Computed values

Q: What does r2SCAN+rVV10 give for a surface W atom (bonded to 10 W, and to C of the adsorbate; level with the adsorbate-free surface's top heavy atom; one of 3 alike) beside reacted tricarbonyl(2,3-dimethylbutadiene)ruthenium (split into C8H10O2Ru (on W) and CO (on W)) on W(110) (clean surface) (coverage 0.88 per nm²) (remark: other products may be lower)?
A: The shortest bond length W-W is 2.65 Å, the longest bond length W-W is 3.17 Å and the bond length W-C (to the adsorbate) is 2.49 Å.